Simulation summary

According to ωB97X-D3(BJ), the gas-phase protolysis BBr(OCH3)2 + CH3OH → B(OCH3)3 + HBr has an activation entropy at 298 K and 1 bar (from separated reactants, singlet path) of -175.7 J/(mol K) and a zero-point contribution to the activation enthalpy (from separated reactants, singlet path) of 5.2 kJ/mol.